At the r2SCAN level, a Ga atom (bonded to 4 O; 3.23 Å from the defect) at an O vacancy holding one H (charge +1; as H on metal; the missing O was bonded to 3 Ga; nearest metals Ga at 1.6 Å, Ga at 2.7 Å, Ga at 3.2 Å, Ga at 3.4 Å and Zn at 3.4 Å) in amorphous Ga-Zn mixed oxide with a molar Ga-to-Zn ratio of 2:1 (remark: such values missed their lab check; a learned potential made the glass) shows a NQCC C_Q for Ga-71 of -30.5 MHz and an electric-field-gradient (EFG) asymmetry η of 0.35.